Within HSE06+D3(BJ), Au2P2Se3Te in #1 (remark: without LO-TO splitting) is found to have a highest optical phonon frequency at Γ of 488 1/cm.

FeGaRhZr in #216 (at 3 GPa) was studied in r²SCAN (remark: without LO-TO splitting), where its highest optical phonon frequency at Γ equals 241 1/cm.